HSE06, as a correction to r2SCAN+rVV10 gives the (0001) rhombohedral Lu2HgSe2S2 surface (R-3m) (remark: the crystal distorts in a learned potential) an ionisation energy (IE) of the most stable crystal face calculated with HSE06 of 7.27 eV and an E_vac − EC (HSE06) of 5.18 eV.

r2SCAN+rVV10 predicts that monoclinic Li5V4O12F (P21/c) has a total magnetic moment per atom of 0.00 Bohr magnetons per atom.

HSE06 gives orthorhombic YRhO3 (Pnma) a calculated smallest direct band-gap energy Eg,dir of 2.63 eV and a calculated E_gap with SO coupling of 2.60 eV.

r2SCAN+rVV10 predicts that Cs3CuMoSeS4 (P21/m) has a formation enthalpy of -1.04 eV/atom.

r2SCAN gives cubic HfIrZn2 (Fm-3m) a ρ of 13.92 g/cm³, an energy above the convex hull of competing phases of 197 meV atom⁻¹, a cohesive energy of 4.55 eV/atom and an electronic DOS g(EF) of 0.30 per eV per atom.

optB86b-vdW predicts that Sr3As2S6 (C2/c) has a ρ of 3.57 g/cm³ and an energy above the convex hull of competing phases of 59 meV atom⁻¹.

r2SCAN+rVV10 predicts that tetragonal calcium superoxide (I41/amd) has a ρ of 2.73 g/cm³, an energy above the convex hull of competing phases of 166 meV atom⁻¹, a cohesive energy of 3.89 eV/atom and an electronic DOS g(EF) of 0.20 per eV per atom.

r2SCAN+U gives Mn3In3TiSbO12 (P1) (remark: the magnetic order is undecided) a total magnetic moment per atom of 0.00 Bohr magnetons per atom.

r2SCAN+rVV10 gives the (3-2-12) rhombohedral Ir2Te3Se3 surface (R-3) a γ_surf of 0.19 J/m^2.

r2SCAN+rVV10 predicts that trigonal RbLiMg2I6 (P-31m) has a ρ of 3.80 g/cm³, an energy above the convex hull of competing phases of 27 meV atom⁻¹ and a cohesive energy of 2.81 eV/atom.

r2SCAN gives interstitial hydrogen in orthorhombic Ba6Mg20In3 (Imm2) a binding energy of a single interstitial H atom of 0.93 eV, a volume change on inserting one H atom of -10.3 Å^3 and a ΔM_tot of the cell on adding one H atom of -0.93 μ_B.

r2SCAN predicts that trigonal Ti2Os3Al (P-3m1) has a bulk elastic modulus of 261 GPa.

HSE06 gives monoclinic TlLu7Ge4O20 (Pc) a calculated E_gap with SO coupling of 3.79 eV.

derived from r2SCAN, and from the RPA on the lowest face (on RPBE's orbitals, with r2SCAN's relaxation) gives tetragonal OsBeSi (I4mm) a KIc (Griffith, RPA) of 1.62 MPa √m.

r2SCAN predicts that trigonal LiAlP2Se6 (P-31c) has a total magnetic moment per atom of 0.00 Bohr magnetons per atom.

r2SCAN predicts that Cs3Cu3Mg2ZnTe6 (Imm2) has a ρ of 5.20 g/cm³, an energy above the convex hull of competing phases of 19 meV atom⁻¹ and a cohesive energy of 2.97 eV/atom.